- tetragonal Be₅Te₄S [I-4]: r2SCAN+rVV10 net magnetic moment μ 0.00 Bohr magnetons per atom
- rhombohedral Mg₁₃GeO₁₂ [R-3m]: DFT-r2SCAN elastic shear modulus 118 GPa, elastic modulus (E) 282 GPa
- LiScPtSn [F-43m], temperature: 300, grain: 50: Boltzmann equation in PET-MAD, on a structure that the potential relaxed and DFT didn't direction-averaged lattice thermal conductivity at 300 K from the phonon BTE with a machine-learning interatomic potential 3.56 W/mK, phonon thermal conductivity in the direction of highest conductivity at 300 K from Boltzmann transport calculations with an ML potential 3.56 W/mK, min. principal κL (300 K, BTE, MLIP) 3.56 W/mK, lattice thermal conductivity anisotropy ratio κ_max/κ_min at 300 K (BTE, machine-learned potential) 1.00, direction-averaged LTC in the isotopically pure limit at 300 K (MLP-based phonon BTE) 3.59 W/mK, mean ratio of phonon linewidth to phonon frequency at 300 K from the Boltzmann equation with MLIP force constants 2.81 %
- monoclinic La₃BiThO₄Te [Pm]: DFT-HSE06 cell volume per atom 22.1 Å³/atom
- tetragonal Tl₂HgS₄ [I-42m]: DFT-HSE06 computed band gap Eg 1.05 eV
- cubic Pb₆ZrTe₈ [Fm-3m]: r2SCAN+rVV10 static dielectric constant ε0 137.5
- cubic Sr₄Ga₁₁Ge₁₂(110) surface [Pm-3n]: DFT-r2SCAN work function 3.97 eV
- hexagonal GdTa₇O₁₉ [P-6c2]: DFT-r2SCAN (remark: the magnetic order is undecided) maximum atomic magnetic moment μ_max 6.90 μ_B, spontaneous magnetization 0.24 T, lowest energy among non-FM spin configurations, referenced to FM 0.0 meV per magnetic atom
- rhombohedral Mg₂Cu₃Ga [R-3m], spin-orbit: if heavy: DFT-r2SCAN ρ(300 K) for 8 nm × 8 nm wire (r2SCAN, SOC-corrected where applicable) 17.5 μΩ cm
- tetragonal MgCdS₂ [P-4m2]: DFT-r2SCAN net magnetic moment μ 0.00 Bohr magnetons per atom
- HfTi3O8 [P-1]: DFT-r2SCAN theoretical density 6.09 g/cc, energy above the convex hull of competing phases 50 meV per atom, cohesive energy 6.99 eV atom⁻¹
- orthorhombic YSc₃ [Cmcm]: DFT-PBEsol bulk modulus 51 GPa
- monoclinic Cs₅SnAs₂P [P2₁/c]: r2SCAN+rVV10 net magnetic moment μ 0.00 Bohr magnetons per atom
- monoclinic AgAuAs₂Te₂ [C2]: strained cells' stresses (r2SCAN+rVV10) longitudinal modulus M passed to AMSET 58 GPa
- zinc blende RuC: r2SCAN+rVV10 elastic shear modulus 72.2 GPa, elastic modulus (E) 200 GPa
- orthorhombic RuIrSi [Pnma]: DFT-HSE06 formation energy -0.63 eV atom⁻¹
- trigonal CuSi₂P₃ [P3₁]: r2SCAN+rVV10 formation energy -0.27 eV atom⁻¹
- rhombohedral Zr₃WC₄ [R-3m]: DFT-r2SCAN bulk modulus 266 GPa
- monoclinic In₂Te₃Se₂ [Cc]: DFT-r2SCAN computed minimum vertical gap between the valence and conduction bands 1.34 eV
- orthorhombic MgHfZrN₃ [Imm2]: DFT-r2SCAN net magnetic moment μ 0.00 Bohr magnetons per atom
- monoclinic Ta₂W₃Si₁₀(11-2) surface [C2/m]: DFT-r2SCAN surface energy σ 1.99 J/m2
- hexagonal BaLaGe₆ [P-6m2]: DFT-r2SCAN theoretical density 6.23 g/cc, cohesive energy 4.06 eV atom⁻¹, Fermi-level density of states 0.421 per eV per atom
- tetragonal Sr₂NiTaO₆ [I4/m]: r2SCAN+U (remark: the magnetic order is undecided) maximum atomic magnetic moment μ_max 1.12 μ_B, spontaneous magnetization 0.00 T, absolute spin polarisation at the Fermi level 0.00 %, lowest energy among non-FM spin configurations, referenced to FM 0.0 meV per magnetic atom
- tetragonal Fe₃Se [P4/nmm]: DFT-r2SCAN formation energy -0.08 eV atom⁻¹